First-principles data

Crystal; Symmetry; Functional; Volume per atom [Å3/atom]
hexagonal Lu2IrSi3; #191; r²SCAN+rVV10; 18.0